{"formula": "Cu(111) (clean surface)", "case": "surface Cu atom (bonded to H and 9 Cu; level with the adsorbate-free surface's top heavy atom; one of 3 alike) beside the adsorbed product of the step NH3 → NH2* + H* (NH3 dissociates at a bond to H), areal coverage of 1.14 per square nanometer", "xc": "r²SCAN on r²SCAN+rVV10 geometries", "remark": "the product may have lower forms", "Bader charge of Cu (ground state) [e]": 0.07, "Bader charge of Cu (with the core hole, counting its charge) [e]": 0.56}
{"formula": "gas-phase ligand metathesis Ni(acac)2 + SiH2I2 → Ni(acac)I + SiH2IOC(CH3)(CHC(CH3)(O))", "case": "acac: acetylacetonate", "xc": "PW6B95-D3(BJ)//ωB97X-D3(BJ)", "remark": "not checked against measurements; the saddle lies below the separated products; a ground state's spin is unsure", "activation enthalpy at 298 K (from separated reactants, triplet path) [kJ/mol]": -1.9}
{"formula": "cubic O3Y2", "sg": "Ia-3", "case": "Al_Y-F_O complex, charge 0, C1 symmetry, local vibrational mode: the 2nd highest of 2, mostly of atoms other than the defect's Al and F", "xc": "PBEsol at r²SCAN's lattice", "remark": "its lab check passed, but had no case like this; may lie within the host's longitudinal optical band", "harmonic wavenumber [cm-1]": 608}
{"formula": "4H-CSi", "case": "point defect Mo_i, 4H polytype, charge +3, spin 3/2, about C3v symmetry, nucleus: Si with 4 C at 1.88 to 1.91 Å, 3.69 Å from the atom with the most spin, mean of 3 alike", "xc": "HSE", "remark": "the ground state is unsure; the isotropic part lacks core polarization", "isotropic ²⁹Si hyperfine coupling a [MHz]": -2.63, "axial ²⁹Si hyperfine coupling b (A∥ = a + 2b) [MHz]": -0.59}